crystal; symmetry; method; result
KLi3PbO4; P-1; GW (G0W0@r2SCAN); "calculated least direct gap 3.82 eV; quasiparticle weight at valence top 0.73; quasiparticle weight at conduction bottom 0.79; calculated band gap with spin-orbit coupling 3.76 eV; calculated least direct gap with spin-orbit coupling 3.84 eV"
RbMnRuCl6; P312; r2SCAN+U+rVV10; net magnetic moment 0.44 μB per atom
Ti2Zn5Ge; Pbam; r2SCAN; "unscreened plasma energy of free electrons 3.90 eV; least unscreened plasma energy over polarisations 3.56 eV; lowest plasmon 15.37 eV; sunlight absorbed by an opaque piece 47 %; daylight through a 10 nm film 23 %; width of hyperbolic range 0.00 eV"
Rh4Ir3Zn; C2/m; r2SCAN; "reflectance (450 nm) 73 %; reflectance (550 nm) 77 %; reflectance (633 nm) 78 %; reflectance (650 nm) 78 %"
NaLi2NpBr8; P-1; r2SCAN+rVV10; "nearest neighbours (Li–Br) 2.44 Å; nearest neighbours (Np–Br) 2.65 Å; nearest neighbours (Na–Br) 2.83 Å"
Ti2W3As4; Cm; r2SCAN; volume 17.1 Å³ per atom
Zr3TeI7; P3m1; r2SCAN+rVV10; magnetisation 0.089 T
Ag12Zn2Ga5; C2/m; r2SCAN; "states at the Fermi level per eV per atom of its element (Ag 4d) 0.051; states at the Fermi level per eV per atom of its element (Zn 3d) 0.005; states at the Fermi level per eV per atom of its element (Ga 4s) 0.091; states at the Fermi level per eV per atom of its element (Ga 4p) 0.45"